| Formula | Space group | Case | Method | Remark | Result |
|---|---|---|---|---|---|
| C₃H₆WN₂O₆ | P2₁/m, no. 11 | - | GW (G0W0@r2SCAN) | - | calculated direct band gap 6.387 eV |
| Al₃Mo₂Cu | P4/mmm, no. 123 | in the unit cell of Ti₃Mo₂Cu | r²SCAN | doubtful | C11 36.37 GPa; C12 81.49 GPa; C13 150.6 GPa |